We ran DFT-r2SCAN on vacant O site near the boundary between non-crystalline La2O3 and non-crystalline SiO2 (layer: amorphous SiO2, distance from interface 2: 5.8 Å, bonded atoms: 2 Si) (remark: one site in one model; includes a wider rearrangement of the stack; not converged with the cell's size; an unsure charge correction; the same calculation in HSE06 missed its lab check) and found that its (+2/0) charge transition level above the VBM of amorphous La2O3 is 2.10 eV.